DFT results

formula; space group; case; functional; remark; result
wurtzite BeO; P63mc; Si on O's site; r2SCAN meta-GGA; this charge state isn't settled; "nearest-neighbor Si-O distance (charge state +6) 1.60 Å; off-centre displacement of the Si atom at charge +6 2.58 Å; nearest-neighbor Si-O distance (charge state +4) 1.69 Å; off-centre displacement of the Si atom at charge +4 1.22 Å; nearest-neighbor Si-Be distance (charge state 0) 1.97 Å; off-centre displacement of the Si atom at charge 0 0.09 Å"
bixbyite Dy2O3; -; Si substitutional on O; r2SCAN meta-GGA; this charge state isn't settled; "nearest-neighbor Si-O distance (charge state +3) 1.69 Å; off-centre displacement of the Si atom at charge +3 2.43 Å; nearest-neighbor Si-O distance (charge state 0) 1.82 Å; off-centre displacement of the Si atom at charge 0 1.44 Å; nearest-neighbor Si-Dy distance (charge state -2) 2.52 Å; off-centre displacement of the Si atom at charge -2 0.85 Å"
bixbyite In2O3; Ia-3; Si on O's site; DD-RSH-CAM; this charge state isn't settled; "nearest-neighbor Si-O distance (charge state +6) 1.60 Å; off-centre displacement of the Si atom at charge +6 1.96 Å; nearest-neighbor Si-O distance (charge state +4) 1.60 Å; off-centre displacement of the Si atom at charge +4 2.68 Å"
alpha-Al2O3; -; Si substitutional on O; HSE06 hybrid DFT; -; "nearest-neighbor Si-O distance (charge state +6) 1.76 Å; off-centre displacement of the Si atom at charge +6 1.95 Å; nearest-neighbor Si-O distance (charge state +4) 1.63 Å; off-centre displacement of the Si atom at charge +4 1.19 Å; nearest-neighbor Si-O distance (charge state +3) 1.68 Å; off-centre displacement of the Si atom at charge +3 1.12 Å"